{"compound": "Pt2Ag3", "space_group": "Pm", "method": "r2SCAN", "number of 5d electrons per platinum atom in filled states": 9.1, "platinum 5d band centre (filled states only, Fermi level at zero) [eV]": -2.67, "number of 4d electrons per silver atom in filled states": 9.8, "silver 4d band centre (filled states only, Fermi level at zero) [eV]": -4.53}